LaLuO<sub>3</sub> (P2<sub>1</sub>/m); PBE; mean electron mass 1.49 m_e
LiO4I (I41/a), sheet, 1 layer; r2SCAN+D4; mean electron mass 1.08 m_e
InGa3Se4 (Cm), sheet, 2 layers; PBE+D3; mean electron mass 0.14 m_e
Al3InP2AsSb (Pm); revTPSS (remark: doubtful); mean electron mass 0.31 m_e
ordered Mg<sub>0.5</sub>Zn<sub>0.5</sub>SiAs<sub>2</sub> (I-4); PBEsol (remark: doubtful); mean electron mass 0.15 m_e
ordered Sn<sub>0.5</sub>Si<sub>0.5</sub>HfO<sub>4</sub> (Imm2); r2SCAN; mean electron mass 0.44 m_e
CdI4Pb (#10); PBE+D3(BJ); mean electron mass 0.51 m_e
AuI (P42/ncm), sheet, 3 layers; LDA; mean electron mass 0.62 m_e
ordered Sn<sub>0.5</sub>Ge<sub>0.5</sub>S<sub>0.5</sub>Se<sub>0.5</sub> (Pmc2<sub>1</sub>); PBE; mean electron mass 0.18 m_e
LaAgF<sub>4</sub> (R-3m); PBEsol+D3(BJ); mean electron mass 0.57 m_e
ordered PtSe<sub>0.5</sub>S<sub>0.5</sub>Te, 2D slab; PBEsol; mean electron mass 1.40 m_e
ordered Sc<sub>0.5</sub>In<sub>0.5</sub>N (Pmmn); PBE; mean electron mass 0.22 m_e
ordered Zr<sub>0.5</sub>Ti<sub>0.5</sub>O<sub>2</sub> (I4<sub>1</sub>/a); PBEsol; mean electron mass 1.89 m_e
NaLaZr<sub>2</sub>O<sub>6</sub> (Imm2); PBEsol; mean electron mass 1.09 m_e
BiSbTe<sub>3</sub> (R3m), 2D slab, 1 layer; LDA; mean electron mass 0.09 m_e
LaYTa<sub>2</sub>O<sub>8</sub> (P2); PBEsol; mean electron mass 1.70 m_e
Al<sub>6</sub>WO<sub>12</sub> (R-3); PBE (remark: doubtful); mean electron mass 6.26 m_e
ordered SnS<sub>1.25</sub>Se<sub>0.75</sub> (P3m1); LDA; mean electron mass 0.56 m_e
Sn<sub>2</sub>Pb<sub>5</sub>GeTe<sub>2</sub>Se<sub>6</sub> (Cm); LDA (remark: doubtful); mean electron mass 0.18 m_e
MnTiI<sub>6</sub> (R3); LDA (remark: doubtful: the gap is so narrow that the bands may be inverted); mean electron mass 0.74 m_e
Pb<sub>3</sub>S<sub>2</sub>Se (C2/m); PBEsol (remark: doubtful); mean electron mass 0.14 m_e
YInHf<sub>2</sub>O<sub>7</sub> (C2); PBEsol; mean electron mass 0.55 m_e
AgGaBr4 (C2/m), sheet, 1 layer; PBE+D3(BJ) (remark: doubtful); mean electron mass 0.67 m_e
Sb<sub>2</sub>SeTe<sub>2</sub> (Pm), 2D slab, 1 layer; PBE+D3(BJ); mean electron mass 0.11 m_e
Al8N2As4SbP (Fmm2); r2SCAN; mean electron mass 0.17 m_e
In<sub>5</sub>NP<sub>3</sub>As (Imm2); r2SCAN (remark: doubtful: the gap is so narrow that the bands may be inverted); mean electron mass 0.03 m_e
AsSbS<sub>3</sub> (C2/m); GLLB-SC; mean electron mass 0.34 m_e
ordered K<sub>0.75</sub>Na<sub>0.25</sub>InTe<sub>2</sub> (P422); PBEsol; mean electron mass 0.23 m_e
In<sub>5</sub>GaSe<sub>5</sub>S (Cm); LDA (remark: doubtful: the gap is so narrow that the bands may be inverted); mean electron mass 0.06 m_e
Ga2SeS (P3m1), sheet, 1 layer; GLLB-SC; mean electron mass 0.51 m_e
GeSb<sub>2</sub>S<sub>2</sub>Te<sub>2</sub> (R3m); rev-vdW-DF2 (remark: doubtful: the k-points may have missed a band edge, or a crossing of bands); mean electron mass 0.15 m_e
Al<sub>5</sub>GaP<sub>2</sub>As<sub>3</sub>Sb (Cm); LDA; mean electron mass 0.31 m_e